{"compound": "h-BN", "system": "pair made of interstitial hydrogen and silicon replacing boron, at the measured lattice, charge +1, spin 1/2, about Cs symmetry, nucleus: B with 3 N at 1.44 to 1.45 Å, 3.19 Å from the atom with the most spin, mean of 2 alike", "method": "r2SCAN on HSE06 geometries", "remark": "this charge is never the stable one", "nuclear quadrupole coupling constant of ¹¹B [MHz]": 3.73, "local spin population from Voronoi analysis [electrons]": 0.005}